Calculated properties

| formula | space group | functional | remark | volume [Å³/atom] |
|---|---|---|---|---|
| RbCrCl3 | C2/c | r2SCAN meta-GGA | not the ground state | 27.3 |